Within HSE06, aluminum-site scandium (Sc_Al) in zinc-blende aluminium phosphide is found to have an only stable charge of 0.00 e.
Within r²SCAN with HSE06 band edges, O on S's site in Zn4SeS3 [P-43m] (an ordered alloy) is found to have an only stable charge of 0.00 e.
Within DD-RSH-CAM, O on Te's site in BiSbTe3 [P2/m] (an ordered alloy, on the 2n site with 1 Sb + 2 Bi neighbours at a mean 3.04 Å) (remark: a lower state may be missing; this method missed its lab check) is found to have an only stable charge of 0.00 e.
Within HSE06, gallium-site indium (In_Ga) in Ga7AlAs8 (gallium aluminum arsenide) [F-43m, #216] (ordered alloy, 24g Wyckoff site, 4-fold As coordination, average bond length 2.46 Å) is found to have an only stable charge of 0.00 e.
Within HSE06, magnesium-site cobalt (Co_Mg) in MgZn3Se4 (magnesium zinc selenide) [P-43m, #215] (atomically ordered alloy) (remark: this method missed its lab check) is found to have an only stable charge of 0.00 e.
Within HSE06, aluminum-site erbium (Er_Al) in Al4Sb3As [P-43m, #215] (atomically ordered alloy) is found to have an only stable charge of 0.00 e.
Arsenic-site phosphorus (P_As) in Al2SbAs [P-4m2, #115] (atomically ordered alloy) was studied in DD-RSH-CAM, where its only stable charge equals 0.00 e.